Formula; Space group; Case; Method; Remark; Result
3C-gallium monophosphide; -; antisite gallium on the phosphorus sublattice, total spin moment of 1 μB in the -1 charge state and 0 μB in the -2 charge state; r2SCAN; this method missed its lab check; "(-1/-2) CTL above the VBM 0.96 eV; (-1/-2) CTL below the CBM 0.89 eV"
wurtzite aluminium nitride; -; complex of calcium replacing aluminum and zinc replacing aluminum, charge +1, spin 3/2, about Cs symmetry, nucleus: N with 3 Al at 1.90 to 1.95 Å and 1 Ca at 2.22 Å, with the most spin, mean of 2 alike; DD-PBE0 on HSE06 geometries; "a state with opposed spins is lower; the ground state is unsure"; "isotropic part of the nitrogen-14 hyperfine tensor 7.36 MHz; ¹⁴N anisotropic hyperfine constant b (A∥ = a + 2b) 11.7 MHz; C_Q(¹⁴N) 5.19 MHz; atomic spin population (Voronoi partitioning) 0.744 electrons"
MFM capacitor at 0 V (ferroelectric: tetragonal P4mm PbZr₀.₅Ti₀.₅O₃ (001), both electrodes: Ir (001)); -; 17 cation planes thick, ending in PbO, ordered alloy, fcc Ir strained to fit the film, abrupt single-domain model; RPBE on r2SCAN+rVV10 geometries; the same calculation in HSE06 missed its lab check; "E_C − E_F at the interface that the polarisation points away from 1.22 eV; electron barrier height for polarization directed toward the interface 1.28 eV; Schottky barrier for holes Φ_Bp (P away from the contact) 1.27 eV; hole barrier Φ_h at the interface with positive bound polarization charge 1.20 eV"
beta-Ga2O3; C2/m; Fe on Ga's site next to interstitial Li, charge +1, spin 5/2, on the Ga site with 6 O at a mean 2.00 Å, about C1 symmetry; DD-PBE0 on HSE06 geometries; -; "total net spin on iron atoms 4.33 electrons; total net spin on gallium atoms 0.03 electrons; total net spin on lithium atoms 0.01 electrons; total net spin on oxygen atoms 0.63 electrons"